DFT results

According to r2SCAN+rVV10, a freestanding (011)-oriented HfO₂ thin film 8 cation layers thick, cut from the ferroelectric orthorhombic Pca2_1 phase (bulk P along [001], H₂O surface density of 5 per 37 Å² on each of the two faces) (remark: not checked against measurements) has a mean Bader charge of H2O bound to no cations (at the polarization's negative face) of -0.01 e, an average length of the bond from H₂O to its 1 coordinating metal ion at the negative polar termination of 2.27 Å and a mean Bader charge of H₂O ligands bound to 1 cation on the face at the negative end of the polarization of 0.02 e.